Simulation summary

L12 Pd3Ti [No. 221], Ti-site Na (NaTi), 1 of 8 replaced | PBEsol | ΔE_sub 1.9 eV
orthorhombic SnCd2O4, O-site C (CO) (5-fold site), 1 of 16 replaced | r2SCAN+D3(BJ) | ΔE_sub 7.6 eV
Ag2CdSiSe4 [I-42m], Zn substituting for Cd, 1 in 4 | BEEF-vdW | ΔE_sub 0.1 eV
Al3Ni4Hf [No. 166], Al-site Si (SiAl) (8-fold site), 1 of 12 replaced | HSE06 (remark: doubtful: it includes the strain energy of another functional's geometry) | ΔE_sub 0.5 eV